Relaxed structures from a DFT study of these cases:
- an O vacancy with added NH near the interface of monoclinic HfO2(001) on amorphous SiO2
- an O vacancy near the interface of monoclinic HfO2(001) on amorphous SiO2

They can include metastable forms and reference structures, such as a clean host or a free molecule. Learned potentials proposed many of the starting structures, and made any amorphous part.

A periodic cell (HHf50NO177Si39, charge +2, net moment 2 μB), relaxed in r2SCAN:
268
Lattice="11.4649 0 0 0.1224 11.5557 0 0 0 26.6217" pbc="T T T"
O 0.542 4.094 0.037
O 10.487 1.829 0.12
O 1.186 6.745 0.082
O 2.935 8.633 0.11
O 7.958 8.82 0.114
O 3.451 11.332 0.08
O 6.176 4.16 0.302
O 2.791 2.301 0.535
O 9.663 5.292 0.52
O 0.629 9.296 0.485
O 7.467 0.24 0.629
O 5.398 7.018 0.744
Hf 5.693 11.406 0.686
Hf 10.012 9.012 0.982
Hf 3.525 6.819 1.14
Hf 0.785 2.22 1.218
Hf 7.781 4.474 1.242
Hf 9.133 0.773 1.417
Hf 4.752 3.185 1.388
Hf 0.112 5.546 1.595
Hf 2.428 10.12 1.559
Hf 6.819 7.973 1.66
O 1.203 0.308 1.78
O 8.322 2.67 1.819
O 3.66 4.893 1.777
O 5.874 9.722 1.898
O 10.685 7.347 2
O 5.488 1.442 2.364
O 7.756 6.163 2.444
O 10.148 10.673 2.414
O 0.923 3.777 2.536
O 3.309 8.364 2.595
O 10.834 1.738 2.746
O 1.736 6.292 2.742
O 8.625 8.652 2.722
O 6.317 4.014 2.822
O 3.878 10.961 2.789
O 3.563 2.849 3.248
O 10.341 5.105 3.213
O 8.159 0.545 3.305
O 1.258 9.73 3.266
O 5.887 7.566 3.48
Hf 7.157 2.286 3.693
Hf 2.638 4.607 3.697
Hf 9.504 6.97 3.714
Hf 0.343 11.55 3.668
Hf 4.87 9.356 3.771
Hf 3.988 1.051 4.045
Hf 1.773 7.938 4.148
Hf 8.685 10.29 4.116
Hf 10.874 3.332 4.165
Hf 6.335 5.676 4.171
O 1.95 0.771 4.419
O 8.869 3.037 4.505
O 4.333 5.4 4.47
O 6.677 10.013 4.48
O 11.239 7.545 4.573
O 5.883 1.306 5.047
O 1.324 3.626 5.094
O 8.236 5.927 5.102
O 10.567 10.542 5.071
O 3.66 8.247 5.172
O 11.154 1.46 5.34
O 6.609 3.775 5.381
O 2.068 6.078 5.383
O 8.968 8.382 5.386
O 4.394 10.718 5.372
O 3.609 2.025 5.922
O 1.374 8.979 5.923
O 10.509 4.383 5.955
O 8.298 11.279 5.96
O 5.974 6.587 6.06
Hf 1.603 1.724 6.292
Hf 8.489 4.051 6.342
Hf 6.297 10.954 6.324
Hf 3.942 6.358 6.368
Hf 10.861 8.628 6.361
Hf 9.916 0.414 6.739
Hf 5.335 2.733 6.722
Hf 0.785 5.071 6.771
Hf 7.708 7.355 6.8
Hf 3.121 9.649 6.767
O 8.973 2.224 7.13
O 4.358 4.51 7.109
O 6.731 9.129 7.132
O 2.154 11.438 7.071
O 11.336 6.87 7.245
O 6.225 1.033 7.681
O 1.655 3.359 7.697
O 10.897 10.268 7.691
O 8.593 5.659 7.757
O 4.029 7.949 7.788
O 0.114 1.287 7.929
O 7.027 3.625 7.976
O 2.458 5.925 8.01
O 4.79 10.506 7.977
O 9.365 8.206 8.073
O 2.002 9.279 8.518
O 8.876 0.091 8.601
O 4.295 2.412 8.569
O 11.17 4.733 8.609
O 6.704 7.058 8.699
Hf 7.905 1.874 8.911
Hf 3.335 4.203 8.939
Hf 1.073 11.091 8.893
Hf 5.694 8.817 8.99
Hf 10.25 6.527 9.073
Hf 4.71 0.571 9.322
Hf 0.129 2.901 9.33
Hf 7.13 5.208 9.405
Hf 2.554 7.542 9.442
Hf 9.402 9.823 9.434
O 2.693 0.223 9.709
O 9.62 2.49 9.844
O 5.116 4.918 9.777
O 7.405 9.581 9.779
O 0.558 7.108 9.965
O 6.611 0.82 10.281
O 2.017 3.134 10.274
O 11.29 10.094 10.311
O 8.991 5.404 10.372
O 4.461 7.729 10.412
O 0.376 1.009 10.48
O 7.328 3.302 10.525
O 2.847 5.57 10.589
O 5.116 10.205 10.605
O 9.727 7.952 10.785
O 4.321 1.544 11.118
O 2.192 8.823 11.101
O 11.255 3.864 11.228
O 9.044 10.839 11.316
Hf 2.277 1.32 11.442
O 6.757 6.103 11.489
Hf 9.211 3.672 11.578
Hf 4.76 5.88 11.58
Hf 0.2 8.239 11.687
Hf 7.055 10.47 11.674
Hf 6.144 2.192 11.809
Hf 10.658 0.099 11.921
Hf 1.542 4.591 11.991
Hf 3.882 9.355 12.029
O 5.06 3.886 12.387
Hf 8.402 7.035 12.401
O 7.44 8.74 12.416
O 1.536 6.827 12.529
O 2.867 11.106 12.464
O 9.666 1.764 12.766
O 2.577 2.925 12.806
O 0.256 10.042 12.819
O 7.25 0.694 12.896
O 0.846 0.82 12.947
O 7.624 3.111 13.045
O 4.111 7.531 12.987
O 9.387 5.025 13.053
O 5.388 10.595 13.14
O 3.308 5.258 13.214
O 10.535 7.164 13.183
Si 4.013 3.268 13.508
Si 1.564 10.881 13.53
O 4.836 1.726 13.609
O 0.482 4.805 13.624
Si 2.775 6.753 13.583
Si 8.279 1.752 13.651
Si 10.624 5.65 13.93
O 2.305 9.319 13.915
Si 5.042 0.191 14.272
O 8.032 6.891 14.362
N 10.241 11.111 14.671
O 4.003 3.667 15.027
H 10.456 0.398 15.144
O 2.339 7.105 15.104
O 1.413 11.331 15.135
O 3.893 11.36 15.142
O 8.261 1.733 15.276
Si 1.798 8.626 15.338
O 6.196 0.298 15.379
O 10.453 5.468 15.525
O 0.191 8.766 15.469
O 9.018 8.951 15.628
Si 8.161 7.574 15.807
Si 10.39 9.748 15.811
Si 2.678 11.034 16.13
Si 6.937 1.438 16.241
O 6.054 2.789 16.43
O 6.713 7.895 16.416
Si 4.649 3.611 16.491
O 2.542 9.453 16.512
O 4.816 5.152 16.919
O 8.868 6.723 17.012
Si 10.208 5.833 17.084
O 10.532 10.333 17.306
O 3.521 2.886 17.373
O 2.693 0.331 17.452
O 11.489 6.688 17.615
O 4.498 7.74 17.614
O 7.238 0.818 17.696
Si 5.995 8.375 17.77
O 6.241 9.971 17.833
O 2.526 5.983 18.007
Si 4.116 6.192 17.953
O 10.04 4.608 18.167
Si 2.928 1.703 18.272
Si 1.149 6.382 18.746
Si 7.096 11.076 18.667
O 1.468 2.084 18.811
Si 10.207 10.593 18.876
O 8.594 10.609 19.108
O 6.525 7.802 19.208
O 10.822 0.419 19.277
O 4.026 1.455 19.403
O 4.774 5.826 19.383
O 1.408 7.697 19.631
Si 10.659 4.383 19.683
O 0.608 5.183 19.691
O 10.858 9.412 19.775
Si 0.35 1.556 19.859
O 6.149 11.38 19.948
O 10.883 2.845 20.112
Si 6.013 6.56 20.109
O 7.253 5.561 20.318
Si 0.796 8.938 20.436
O 1.898 10.135 20.413
Si 4.861 0.757 20.584
O 9.698 4.963 20.852
O 1.171 1.002 21.165
O 5.709 1.872 21.371
O 3.713 0.033 21.51
Si 8.242 5.087 21.503
Si 2.232 11.267 21.535
O 5.418 6.944 21.585
O 5.104 4.304 22.022
O 0.557 8.533 21.996
O 7.65 3.668 22.082
Si 6.145 3.089 22.305
Si 4.991 5.798 22.641
O 8.257 6.223 22.687
O 1.74 10.653 22.982
O 3.52 5.96 23.261
Si 0.783 9.371 23.356
O 5.986 2.515 23.828
O 5.984 5.846 23.919
Si 7.383 6.615 24.002
O 10.818 9.786 23.97
O 10.136 0.668 24.335
O 1.67 4.578 24.299
O 7.098 8.175 24.268
O 11.157 2.97 24.424
O 1.436 8.456 24.534
O 8.302 10.394 24.51
O 3.502 1.495 24.59
Si 3.131 5.134 24.591
O 10.714 5.509 24.737
Si 9.832 10.733 24.806
Si 4.801 2.464 24.897
O 4.139 3.948 25.022
Si 0.289 4.329 25.045
Si 11.072 1.595 25.216
O 8.15 6.041 25.32
Si 7.283 9.411 25.302
O 1.123 1.098 25.692
O 5.953 10.194 25.735
Si 9.694 6.213 25.768
O 3.136 6.154 25.86
Si 2.763 1.113 25.982
O 10.177 7.712 26.014
Si 1.459 8.279 26.123
O 5.231 1.835 26.352
O 9.999 10.741 26.432

A periodic cell (HHf50NO177Si39), relaxed in r2SCAN:
268
Lattice="11.4649 0 0 0.1224 11.5557 0 0 0 26.6217" pbc="T T T"
O 10.492 1.849 0.119
O 0.532 4.089 0.058
O 2.875 8.641 0.086
O 7.936 8.843 0.124
O 3.45 11.329 0.092
O 1.154 6.743 0.183
O 6.168 4.169 0.304
O 2.789 2.304 0.509
O 9.638 5.315 0.519
O 0.588 9.322 0.493
O 7.456 0.261 0.632
Hf 5.683 11.415 0.696
O 5.445 7.026 0.782
Hf 3.533 6.784 0.976
Hf 10.001 9.023 0.982
Hf 0.787 2.237 1.228
Hf 7.771 4.494 1.253
Hf 9.129 0.788 1.415
Hf 4.738 3.195 1.376
Hf 0.138 5.593 1.58
Hf 2.411 10.099 1.551
Hf 6.824 7.995 1.693
O 1.201 0.318 1.782
O 8.317 2.688 1.819
O 3.624 4.892 1.758
O 5.867 9.742 1.907
O 10.639 7.362 2.006
O 5.481 1.452 2.356
O 10.139 10.692 2.411
O 0.924 3.78 2.544
O 7.755 6.171 2.47
O 3.301 8.366 2.577
O 10.825 1.749 2.744
O 8.623 8.673 2.742
O 6.305 4.026 2.827
O 1.702 6.284 2.802
O 3.863 10.968 2.789
O 3.554 2.851 3.238
O 10.337 5.119 3.229
O 8.149 0.557 3.302
O 1.248 9.731 3.269
O 5.9 7.586 3.517
Hf 0.218 0.001 3.661
Hf 7.151 2.299 3.694
Hf 2.633 4.619 3.7
Hf 9.508 6.974 3.723
Hf 4.846 9.356 3.767
Hf 3.982 1.054 4.04
Hf 1.786 7.936 4.141
Hf 8.678 10.303 4.118
Hf 10.874 3.353 4.157
Hf 6.335 5.69 4.181
O 1.949 0.768 4.423
O 8.866 3.04 4.507
O 4.337 5.398 4.477
O 6.668 10.021 4.483
O 11.242 7.556 4.577
O 5.88 1.308 5.044
O 1.323 3.63 5.099
O 8.238 5.926 5.12
O 10.561 10.545 5.063
O 3.663 8.242 5.18
O 11.154 1.46 5.332
O 6.609 3.772 5.387
O 2.076 6.075 5.409
O 8.97 8.384 5.399
O 4.39 10.719 5.376
O 3.609 2.027 5.918
O 1.38 8.981 5.927
O 10.51 4.378 5.963
O 8.293 11.286 5.963
O 5.982 6.582 6.078
Hf 1.601 1.71 6.297
Hf 8.491 4.049 6.347
Hf 6.296 10.946 6.324
Hf 3.947 6.352 6.38
Hf 10.871 8.623 6.364
Hf 9.922 0.415 6.73
Hf 5.336 2.724 6.723
Hf 0.79 5.05 6.786
Hf 7.725 7.351 6.81
Hf 3.12 9.648 6.782
O 8.971 2.222 7.135
O 4.37 4.503 7.121
O 6.752 9.127 7.146
O 2.162 11.437 7.089
O 11.347 6.858 7.247
O 6.231 1.028 7.685
O 1.668 3.339 7.703
O 10.9 10.281 7.668
O 8.602 5.651 7.768
O 4.057 7.935 7.8
O 0.103 1.281 7.91
O 7.03 3.621 7.983
O 2.472 5.909 8.025
O 4.809 10.494 7.982
O 9.389 8.201 8.078
O 2.033 9.259 8.521
O 8.892 0.089 8.61
O 4.294 2.395 8.563
O 11.175 4.704 8.617
O 6.723 7.052 8.716
Hf 7.916 1.861 8.915
Hf 3.338 4.186 8.948
Hf 1.052 11.075 8.933
Hf 5.727 8.816 9.005
Hf 10.274 6.508 9.073
Hf 4.716 0.559 9.332
Hf 0.127 2.839 9.352
Hf 7.128 5.198 9.412
Hf 2.583 7.535 9.444
Hf 9.468 9.827 9.441
O 2.723 0.163 9.715
O 5.124 4.894 9.798
O 7.447 9.577 9.803
O 9.609 2.501 9.862
O 0.594 7.05 9.964
O 11.366 9.871 10.194
O 6.629 0.8 10.297
O 2.017 3.131 10.276
O 0.398 0.969 10.449
O 8.987 5.395 10.384
O 4.497 7.713 10.428
O 7.323 3.288 10.53
O 2.87 5.553 10.609
O 5.155 10.193 10.614
O 9.727 7.903 10.782
O 4.319 1.557 11.103
O 2.245 8.805 11.103
O 11.252 3.856 11.246
Hf 2.225 1.283 11.402
O 9.146 10.823 11.353
O 6.756 6.085 11.508
Hf 9.215 3.688 11.581
Hf 4.756 5.858 11.61
Hf 0.211 8.248 11.638
Hf 7.122 10.477 11.673
Hf 6.132 2.191 11.801
Hf 1.543 4.588 11.992
Hf 3.917 9.337 12.027
O 5.016 3.857 12.423
Hf 8.419 7.021 12.386
O 7.486 8.744 12.423
Hf 10.445 0.075 12.544
O 1.539 6.837 12.527
O 2.924 11.109 12.471
O 2.539 2.895 12.79
O 0.337 9.987 12.809
O 0.852 0.789 12.931
O 7.308 0.769 12.913
O 9.662 1.944 12.981
O 4.119 7.516 13.006
O 7.534 3.206 13.058
O 9.398 5.027 13.066
O 5.479 10.593 13.126
O 10.535 7.171 13.181
O 3.288 5.258 13.25
Si 3.968 3.186 13.507
Si 1.626 10.863 13.517
O 4.81 1.67 13.616
O 0.491 4.816 13.633
Si 2.759 6.759 13.594
Si 8.204 1.906 13.742
Si 10.637 5.667 13.927
O 2.368 9.32 13.939
Si 5.097 0.15 14.279
O 8.037 6.868 14.355
N 10.146 11.154 14.547
O 3.862 3.529 15.042
H 10.043 0.452 15.103
O 2.297 7.119 15.113
O 1.554 11.392 15.1
O 4.043 11.168 15.198
Si 1.768 8.652 15.338
O 6.257 0.348 15.372
O 8.188 1.932 15.365
O 0.172 8.855 15.424
O 10.473 5.491 15.53
O 9.033 8.93 15.62
Si 10.342 9.861 15.676
Si 8.176 7.569 15.787
Si 2.752 11.013 16.125
Si 6.886 1.507 16.29
O 6.716 7.891 16.382
O 5.943 2.812 16.489
Si 4.543 3.635 16.484
O 2.491 9.458 16.55
O 4.715 5.211 16.762
O 8.849 6.705 17.012
Si 10.206 5.844 17.084
O 10.482 10.456 17.195
O 2.803 0.378 17.404
O 3.458 3 17.481
O 11.473 6.707 17.64
O 4.5 7.772 17.596
O 7.18 0.864 17.739
Si 6.01 8.379 17.734
O 6.245 9.976 17.799
Si 4.111 6.219 17.885
O 2.524 6.03 18.015
O 10.049 4.607 18.163
Si 2.942 1.717 18.289
Si 7.081 11.076 18.655
O 1.467 2.011 18.832
Si 1.143 6.394 18.757
Si 10.197 10.606 18.782
O 8.586 10.612 19.064
O 6.554 7.785 19.159
O 10.797 0.412 19.281
O 4.852 5.767 19.25
O 4.048 1.466 19.413
Si 10.673 4.374 19.676
O 0.628 5.16 19.675
O 1.391 7.683 19.679
O 10.866 9.405 19.653
Si 0.336 1.525 19.878
O 6.124 11.322 19.945
Si 6.048 6.519 20.032
O 10.89 2.835 20.108
O 7.292 5.531 20.273
Si 0.756 8.951 20.423
O 1.875 10.135 20.414
Si 4.866 0.735 20.586
O 9.725 4.962 20.85
O 1.137 0.976 21.199
O 5.764 1.822 21.358
O 3.698 0.029 21.505
Si 8.259 5.081 21.49
O 5.41 6.897 21.484
Si 2.218 11.247 21.556
O 5.159 4.261 21.956
O 0.466 8.58 21.984
O 7.687 3.652 22.072
Si 6.185 3.051 22.293
Si 4.995 5.759 22.561
O 8.254 6.239 22.648
O 1.755 10.607 22.996
O 3.514 5.884 23.133
Si 0.744 9.36 23.379
O 6.01 2.457 23.804
O 5.984 5.854 23.84
Si 7.38 6.624 23.974
O 10.794 9.85 23.966
O 10.106 0.721 24.347
O 7.098 8.182 24.263
O 11.223 2.995 24.423
O 1.715 4.659 24.367
O 8.281 10.412 24.511
O 3.514 1.433 24.578
Si 3.217 5.178 24.572
O 1.333 8.41 24.559
O 10.723 5.519 24.755
Si 9.805 10.78 24.818
Si 4.804 2.425 24.865
O 4.157 3.895 24.91
Si 0.332 4.365 25.069
Si 11.083 1.624 25.217
O 8.152 6.029 25.273
Si 7.269 9.419 25.31
O 1.12 1.076 25.675
O 3.445 6.203 25.742
O 5.938 10.206 25.73
Si 9.684 6.228 25.766
Si 2.758 1.097 25.976
O 10.129 7.741 25.998
Si 1.377 8.225 26.167
O 5.232 1.836 26.338
O 9.971 10.778 26.437

A periodic cell (HHf50NO177Si39, charge +3, net moment 1 μB), relaxed in r2SCAN:
268
Lattice="11.4649 0 0 0.1224 11.5557 0 0 0 26.6217" pbc="T T T"
O 10.496 1.836 0.122
O 0.539 4.073 0.058
O 2.9 8.627 0.091
O 7.955 8.832 0.117
O 3.451 11.313 0.095
O 1.18 6.733 0.2
O 6.177 4.14 0.313
O 2.803 2.289 0.516
O 9.662 5.305 0.533
O 0.612 9.313 0.5
O 7.467 0.259 0.635
Hf 5.699 11.395 0.658
O 5.484 7.003 0.768
Hf 3.572 6.773 0.942
Hf 10.022 9.011 0.966
Hf 0.8 2.232 1.213
Hf 7.787 4.488 1.24
Hf 9.145 0.777 1.403
Hf 4.74 3.176 1.36
Hf 2.424 10.091 1.537
Hf 0.153 5.582 1.565
Hf 6.851 7.99 1.67
O 1.214 0.31 1.798
O 8.337 2.688 1.843
O 3.642 4.891 1.772
O 5.879 9.728 1.905
O 10.667 7.358 2.024
O 5.5 1.458 2.38
O 10.162 10.69 2.437
O 0.937 3.776 2.547
O 7.778 6.167 2.473
O 3.316 8.361 2.583
O 8.642 8.672 2.738
O 10.844 1.747 2.754
O 6.328 4.027 2.839
O 1.702 6.276 2.825
O 3.875 10.966 2.789
O 3.547 2.834 3.229
O 10.338 5.103 3.233
O 8.159 0.546 3.298
O 1.259 9.722 3.276
O 5.915 7.576 3.509
Hf 0.361 11.548 3.647
Hf 7.17 2.287 3.673
Hf 2.653 4.611 3.671
Hf 9.527 6.964 3.697
Hf 4.867 9.347 3.734
Hf 4.007 1.049 4.015
Hf 10.888 3.349 4.138
Hf 1.802 7.932 4.114
Hf 8.71 10.302 4.1
Hf 6.352 5.688 4.156
O 1.972 0.754 4.448
O 4.353 5.378 4.497
O 6.699 10.024 4.48
O 8.889 2.996 4.562
O 11.26 7.543 4.599
O 5.893 1.301 5.061
O 1.333 3.62 5.111
O 8.248 5.915 5.13
O 10.589 10.53 5.111
O 3.678 8.231 5.179
O 11.174 1.454 5.348
O 6.633 3.769 5.408
O 2.09 6.069 5.424
O 8.983 8.382 5.39
O 4.405 10.708 5.363
O 3.629 2.059 5.914
O 1.402 8.998 5.932
O 10.529 4.408 5.957
O 8.324 11.338 5.953
O 5.991 6.597 6.068
Hf 1.628 1.732 6.258
Hf 8.522 4.05 6.335
Hf 3.969 6.358 6.348
Hf 10.893 8.627 6.331
Hf 6.327 10.965 6.275
Hf 9.958 0.411 6.732
Hf 5.358 2.736 6.704
Hf 3.154 9.644 6.736
Hf 0.803 5.069 6.75
Hf 7.738 7.346 6.761
O 6.765 9.126 7.119
O 2.215 11.454 7.123
O 4.418 4.53 7.162
O 9.111 2.283 7.271
O 11.367 6.864 7.267
O 6.294 1.058 7.698
O 1.676 3.375 7.729
O 8.617 5.67 7.776
O 4.056 7.96 7.802
O 10.949 10.263 7.762
O 0.151 1.289 7.926
O 4.84 10.527 7.94
O 7.067 3.619 8.011
O 2.488 5.934 8.045
O 9.387 8.209 8.049
O 2.026 9.261 8.525
O 8.886 0.066 8.565
O 4.294 2.394 8.556
O 11.138 4.701 8.626
O 6.703 7.032 8.707
Hf 7.948 1.844 8.915
Hf 3.378 4.208 8.935
Hf 5.748 8.814 8.926
Hf 1.143 11.079 8.87
Hf 10.244 6.521 9.023
Hf 4.782 0.573 9.274
Hf 0.203 2.898 9.306
Hf 7.145 5.201 9.403
Hf 2.594 7.535 9.421
Hf 9.451 9.808 9.41
O 7.465 9.555 9.75
O 2.802 0.105 9.775
O 5.153 4.854 9.887
O 0.571 7.141 9.955
O 9.696 2.123 10.222
O 6.625 0.835 10.286
O 2.059 3.133 10.282
O 0.546 1.042 10.375
O 9.002 5.385 10.379
O 4.464 7.744 10.447
O 7.419 3.29 10.537
O 5.201 10.215 10.518
O 11.306 10.162 10.51
O 2.877 5.562 10.601
O 9.743 7.952 10.733
O 4.36 1.581 11.096
O 2.18 8.939 11.112
O 11.284 3.863 11.237
O 9.019 10.971 11.169
Hf 2.359 1.306 11.365
Hf 10.437 0.533 11.62
Hf 9.237 3.742 11.635
Hf 4.76 5.869 11.63
O 6.757 6.121 11.562
Hf 0.2 8.253 11.586
Hf 7.104 10.504 11.608
Hf 6.175 2.241 11.797
Hf 3.935 9.428 11.88
Hf 1.582 4.603 12.014
O 1.523 6.877 12.414
Hf 8.415 7.078 12.418
O 7.554 8.809 12.4
O 4.989 3.817 12.504
O 2.992 11.183 12.637
O 0.677 0.614 12.794
O 2.534 2.87 12.831
O 7.284 0.785 12.891
O 9.681 1.899 12.996
O 5.5 10.564 13.028
O 7.578 3.214 13.081
O 9.425 5.085 13.089
O 4.002 7.777 13.051
O 3.309 5.421 13.236
O 10.564 7.242 13.174
Si 2.701 6.894 13.532
O 10.159 10.704 13.484
Si 3.984 3.05 13.569
O 0.52 4.893 13.626
O 4.74 1.548 13.665
Si 8.214 1.875 13.736
Si 1.716 11.192 13.67
O 1.334 9.597 13.838
Si 10.662 5.735 13.951
Si 5.078 0.007 14.268
O 8.063 6.956 14.372
N 10.312 11.024 14.736
H 10.428 0.449 14.91
O 3.837 3.542 15.047
O 2.095 7.364 14.959
O 1.715 0.291 15.144
O 4.064 10.747 15.085
O 8.164 1.788 15.349
Si 1.352 8.755 15.306
O 6.177 0.26 15.395
O 10.489 5.55 15.538
O 11.267 8.658 15.693
O 8.687 9.123 15.74
Si 8.067 7.598 15.838
Si 10.116 9.752 16.002
Si 2.877 11.033 16.138
Si 6.84 1.424 16.297
O 6.586 7.721 16.421
O 2.154 9.607 16.417
O 5.907 2.743 16.453
Si 4.517 3.601 16.508
O 4.698 5.17 16.798
O 8.913 6.839 17.005
Si 10.234 5.914 17.103
O 3.232 0.297 17.397
O 10.337 10.515 17.376
O 3.421 2.942 17.48
O 11.51 6.754 17.648
O 7.152 0.783 17.735
O 4.418 7.752 17.66
Si 5.947 8.313 17.78
O 6.254 9.897 17.782
Si 4.091 6.173 17.934
O 2.507 5.979 18.032
O 10.051 4.68 18.164
Si 2.993 1.636 18.312
O 1.434 1.649 18.676
Si 7.002 11.022 18.689
Si 1.16 6.432 18.785
Si 10.085 10.602 19.004
O 6.534 7.732 19.182
O 8.477 10.579 19.22
O 4.853 5.714 19.28
O 10.676 0.396 19.491
O 3.984 1.569 19.553
Si 10.693 4.404 19.671
O 0.615 5.239 19.72
O 1.433 7.75 19.654
O 10.81 9.362 19.744
Si 0.348 1.48 19.878
O 5.971 11.283 19.9
O 11.015 2.864 19.983
Si 6.055 6.459 20.064
O 7.309 5.483 20.288
O 1.812 10.191 20.438
Si 0.755 8.956 20.464
Si 4.824 0.736 20.65
O 9.735 4.895 20.869
O 1.172 1.042 21.22
O 5.816 1.746 21.402
Si 8.273 5.03 21.511
O 5.428 6.845 21.512
O 3.676 0.018 21.569
Si 2.192 11.276 21.6
O 5.189 4.204 21.974
O 0.505 8.544 22.014
O 7.717 3.599 22.093
Si 6.219 3 22.318
Si 5.014 5.701 22.581
O 8.267 6.186 22.67
O 1.709 10.629 23.028
O 3.526 5.823 23.132
Si 0.745 9.344 23.402
O 6.038 2.426 23.836
O 5.992 5.809 23.869
Si 7.386 6.583 23.987
O 10.784 9.799 23.992
O 10.123 0.692 24.346
O 7.115 8.147 24.263
O 11.211 2.981 24.423
O 1.726 4.62 24.375
O 8.282 10.403 24.516
O 3.527 1.407 24.581
Si 3.228 5.136 24.572
O 1.355 8.398 24.572
O 10.737 5.51 24.759
Si 9.808 10.759 24.82
Si 4.818 2.397 24.871
O 4.167 3.863 24.952
Si 0.335 4.345 25.062
Si 11.084 1.609 25.213
O 8.157 6.009 25.305
Si 7.281 9.39 25.293
O 1.125 1.081 25.696
O 3.457 6.177 25.733
O 5.948 10.172 25.73
Si 9.697 6.21 25.769
Si 2.765 1.084 25.973
O 10.151 7.72 26.019
Si 1.399 8.211 26.172
O 5.238 1.803 26.351
O 9.976 10.769 26.448
